Simulation summary

SevenNet-0 (machine-learned potential) gives a neutral Au-on-Zn antisite in TiAuZn2 (Fm-3m) (32-atom cell, from the pure elements) a ΔEf of -0.58 eV.
GGA-PBEsol gives YScAgCu (F-43m, no. 216) a lowest q = 0 optical phonon frequency ν_opt (minus sign if imaginary) of 67.84 1/cm.
r2SCAN meta-GGA gives a neutral vacant silicon site (next to 8 Nb and 2 V) in Nb₄VSi₃ (C2/c, no. 15) (supercell of 32 atoms) a DOS near EF (about ±0.4 eV) of 0.615 states/eV per atom.
GGA-PBEsol gives V₂RhC (R3m, no. 160) a mean atomic volume of 11.2 Å³/atom.
GGA-PBEsol gives platinum on the iridium site (next to 1 Co and 6 La) in La₆Ir₂CoAu (R3, no. 146) (on 1 of 6 sublattice sites) a substitution energy E_sub of -0.67 eV.
GGA-PBEsol predicts that the (11-20) surface of Fe2CoNi4 (R3m) (3.7 Å film) has a surface formation energy of 2.69 J/m^2.
DFT-LDA predicts that a neutral vacant gallium site (site 2 of 4) in Ga₄Al₂P₅As (P3m1, no. 156) (supercell of 36 atoms) (remark: doubtful: the moment doesn't fit the electron count, so bands are partly filled on this k-mesh) has a cell spin magnetic moment of 0.891 μB and a maximum local spin moment of 0.194 μB.
HSE06 hybrid DFT gives Cs3Ca3SeI8 (P1) (close pair) a shortest Se–Se distance of 2.396 Å.
PBEsol+D3(BJ) gives Cd substituting for Al (site 2 of 2) in Al2B4N5As (R3) (1 in 8) a cell spin magnetic moment of 0.983 μB and a maximum local spin moment of 0.141 μB.
r2SCAN meta-GGA gives Ta substituting for V in VRu2Si (P4/mmm) (1 in 8) (remark: doubtful) a cell spin magnetic moment of 7.712 μB.
r2SCAN+D3(BJ) predicts that a freestanding sheet of Hf₂SnS₆ (P-31m, no. 162) (1L) has a formation energy from the elements of -1.33 eV per atom.
vdW-DF2 predicts that the (100) PbCdSnTe₃ surface (Imm2, no. 44) (4.4 Å thick film) has a CBM depth below vacuum of 4.11 eV.
GGA-PBEsol predicts that the (001) Ce₂S₃ surface (Pnma, no. 62) (7.6 Å thick film) has a work function Φ of 3.66 eV. Measurements on Ce2S3 (phase not stated) find a work function of 3.95 eV (1700 K, thermionic emission).
r2SCAN+rVV10 predicts that elpasolite Rb₂NaCrF₆ has a theoretical widest gap in the density of states around EF of 3.565 eV and a theoretical highest occupied to lowest unoccupied eigenvalue gap of 3.565 eV.
SCAN+rVV10 predicts that a neutral vacant sulfur site (site 1 of 3) in Pb₄S₃Se (P2/m, no. 10) (supercell of 32 atoms) has a theoretical widest gap in the density of states around EF of 0.202 eV and a theoretical highest occupied to lowest unoccupied eigenvalue gap of 0.202 eV.
r2SCAN meta-GGA predicts that a neutral boron-on-nitrogen antisite (next to 1 B) in GaAl₆BN₈ (F-43m, no. 216) (supercell of 32 atoms) has a theoretical widest gap in the density of states around EF of 0.644 eV and a theoretical highest occupied to lowest unoccupied eigenvalue gap of 0.644 eV.